[PBEsol on HSE06 bands + SOC] BeZn2S2Te (P3m1): directionally averaged electron mobility at 300 K = 362.9 cm²/(V s), basal-plane component of the electron mobility tensor at 300 K = 345.4 cm²/(V s), mobility of electrons parallel to the c axis at T = 300 K = 397.8 cm²/(V s), one-third of the trace of the hole mobility tensor at 300 K = 121.9 cm²/(V s), basal-plane hole mobility at 300 K = 180.2 cm²/(V s), μh along c at 300 K = 5.460 cm²/(V s)
[r²SCAN] tetragonal AlN4PZn2 (I-4): density ρ = 4.905 g/cm^3, mean NN distance = 1.777 Å, length of lattice vector a = 4.441 Å, c-axis length = 8.402 Å, average distance from the Al site to its 4 nearest neighbors = 1.870 Å
[r²SCAN] Ti2C (R-3m): average volume per atom = 13.2 A^3/atom
[HSE] hexagonal O3PtSr (P63mc), lattice fixed to that of SrNiO3 (remark: without LO-TO splitting): maximum zone-center phonon frequency (no LO-TO splitting) = 711 cm^-1
[r²SCAN+D4] hexagonal BaCF2MgO3 (P63/m): electron effective mass = 1.39 mₑ
[GGA-PBEsol] tetragonal As2GeSn (I-42d), lattice fixed to that of ZnGeAs2: density of states within about 0.2 eV of the Fermi energy = 0.760 states/eV per atom
[PET-OMat-S (machine-learned potential)] monoclinic BCCa4Co4Si2 (C2/m): average volume per atom = 17.6 A^3/atom
[HSE06+D3(BJ)] BiSb3Te6 (Pm): electron effective mass = 0.10 mₑ
[r²SCAN+D3(BJ)-ATM] tetragonal AlCd2LiO4 (I-42m), lattice fixed to that of LiZn2AlO4: calculated band gap = 2.03 eV
[rMS-RPBEl] BaSrGa2Al2 (P4mm): density of states within about 0.4 eV of the Fermi energy = 0.322 states/eV per atom
[TASK] CsK3Se2 (P-4m2): electron effective mass = 0.41 mₑ
[GGA-PBEsol] Ca2ScIO6 (R3): lowest zone-center optical phonon frequency (negative if imaginary) = 137.3 cm^-1, mean high-frequency relative permittivity = 5.506, n_avg (long-wavelength limit, mean over directions) = 2.346, ne − no = -0.027
[r²SCAN] Zr2TaSiC4 (P3m1), +3% biaxial strain in the (11-20) plane, other dimensions held: lowest zone-center optical phonon frequency (negative if imaginary) = 61.65 cm^-1
[LDA] trigonal Cd3Hg3Se5Te (P3m1), biaxially strained by -0.5% in the (10-10) plane: average volume per atom = 28.7 A^3/atom
[r²SCAN] tetragonal AgAlHg2S4 (I-42m): average volume per atom = 23.6 A^3/atom
[r²SCAN] SrSe3 (Pc): lowest zone-center optical phonon frequency (negative if imaginary) = 46.92 cm^-1
[HSE] trigonal BiO6PbPt (P312), biaxially strained by +2.4% in the (0001) plane: lowest zone-center optical phonon frequency (negative if imaginary) = 81.45 cm^-1
[HSE] BaSrNi2Ru2Ge4 (C222), on the lattice of BaCaNi2Ru2Ge4: calculated band gap = 0.00 eV
[N12] trigonal zirconium tungstate (ZrW2O8) (P-3m1): electron effective mass = 0.84 mₑ
[WC] cubic AgMg2Pt (Fm-3m): average volume per atom = 16.5 A^3/atom
[r²SCAN] monoclinic C4K3N4Na (Pm): electron effective mass = 1.73 mₑ
[LDA] InAl3As2Sb2 (R3m), +1.5% biaxial strain in the (0001) plane: strain energy = 4.746 meV atom⁻¹, ⟨σ∥⟩ (tension positive) = 1.860 GPa
[r²SCAN] tetragonal HfIn6Sc4Ti (I4/mmm): spin polarization P close to the Fermi level = 16.84 %
[LAK] rhombohedral AlN2Sc (R3m): calculated smallest valence-to-conduction band gap at the same k-point = 3.738 eV